First-principles data

compound & case & functional & remark & isotropic hyperfine constant A$_{iso}$ of ¹¹⁵In [MHz] & principal hyperfine parameter A$_{ii}$ of ¹¹⁵In (smallest in magnitude) [MHz] & intermediate-magnitude principal value of the ¹¹⁵In hyperfine tensor [MHz] & ¹¹⁵In A-tensor principal value (largest by absolute value) [MHz] \\
\hline
a-InGaZnO$_4$ & In atom (neighbours O at 2.05, 2.12, 2.23 and 2.29 Å; nearest metal Zn at 3.17 Å; 3.93 Å from the defect) at an O vacancy holding one H (charge 0; as H on metal; the missing O was bonded to 3 In; nearest metals In at 2.0 Å, In at 2.2 Å, In at 2.3 Å, Zn at 3.1 Å and In at 3.1 Å) & LAK on r²SCAN geometries & not checked against measurements; a learned potential made the glass; the structure isn't a minimum in HSE06; it may ionize in a larger cell; the isotropic part lacks core polarization; this form is never the stable one in HSE06 & 695 & 666 & 671 & 750 \\